* CdZnAsBr (R3m): PBEsol+D3 formation energy -0.24 eV per atom